First-principles data

Calculations on a substitutional bismuth impurity at the selenium site ($\mathrm{Bi_{Se}}$) (site 3 of 4) in Hf1 S2 Se4 Zr2 (space group P3m1, trigonal) (1 out of 16) with PET-MAD-S 1.6+D3(BJ) (machine-learned potential) yield a substitution energy of 2.96 eV.
With DFT (PBEsol), we obtain for the (100) surface of alpha-ZrSi (space group Pnma) (3.5 Å film) a specific surface energy of 2.54 J/m2.
Calculations on a freestanding sheet of vanadium disulfide (space group P$\bar{3}$m1, trigonal) (layer count 4) with PBE+D3(BJ) yield a cleavage energy of 0.64 J/m2.
With revPBE, we obtain for a substitutional iodine impurity at the selenium site ($\mathrm{I_{Se}}$) (next to 3 Bi) in a sheet of Bi3 Sb1 Se3 Te3 (1 out of 6) (remark: doubtful) a net spin magnetization integrated over the cell of 0.333 μB and a largest on-site spin moment of 0.036 μB.
With DFT (PBEsol), we obtain for the (010) surface of Ta3CN2 (space group Ama2) (4.5 Å film) a specific surface energy of 3.83 J/m2.
Calculations on Br substituting for S (site 3 of 3) in monoclinic Ga2S3 (space group Cc) (1 in 18) with DFT (PBE) yield a substitution energy of 0.95 eV.
Calculations on a (100) film of TiNbO4 (about 10 Å thick ({110} on the underlying tetragonal axes), with Se for the outermost O) with DFT (PBEsol) yield a density of states within about 0.2 eV of the Fermi energy of 0.539 states/eV per atom, a spin polarisation near the Fermi level of 17.01 % and a largest on-site spin moment of 0.486 μB.
Calculations on B19 TiPd (space group Pmma) with optB86b-vdW (remark: doubtful: it includes the strain energy of another functional's geometry) yield a formation enthalpy of -0.55 eV atom⁻¹.
Calculations on Al1 Au2 Mn1(110) (space group Fm$\bar{3}$m, cubic) (4.5 Å thick) with RPBE (remark: doubtful: it includes the strain energy of another functional's geometry) yield a specific surface energy of 0.72 J/m2.
With DFT (PBEsol), we obtain for a substitutional germanium impurity at the antimony site ($\mathrm{Ge_{Sb}}$) in gallium antimonide-I (doped with 12.5% germanium) a computed HOMO-LUMO gap of 0.000 eV.
Calculations on Nb1 W2 (space group I4/mmm, tetragonal) with vdW-DF2 yield a density of states within about 0.4 eV of the Fermi energy of 0.451 states/eV per atom.
With PET-OMat-S (machine-learned potential), we obtain for hexagonal diamond silicon(10$\bar{1}$0) (space group P6$_3$/mmc, hexagonal) (H-passivated thin film, t = 6.6 Å) a surface energy γ relative to the bulk crystal and gas-phase H$_2$ of 0.078 J/m2.